Computed values

| compound | case | theory | remark | q(E_F = E_VBM), 4H-SiC [e] | most stable charge state when E_F lies at the CBM of 4H-SiC [e] |
|---|---|---|---|---|---|
| O vacancy near where Al2O3 meets the (0001) face of 4H-SiC | Al2O3/4H-SiC interface #2 (C-face, (000-1)), 2.2 Å on the amorphous Al2O3 side, bonded to 3 Al | TASK | one site in one model; shallow levels aren't counted; includes a wider rearrangement of the stack; a lower structure may be missing | 2 | 0.00 |